First-principles data

Formula  Case  Theory  Remark  Lattice constant a [Å]  Lattice constant b [Å]  Lattice constant c [Å]
vacancy-compensated Al-doped Pca2₁ HfO2, Al on 6.25% of cation sites and vacancies on 1.56% of O sites  (001) film, -3% biaxial strain, one Hf30Al2O63 SQS  r2SCAN meta-GGA  not checked against measurements  5.086  4.860  5.140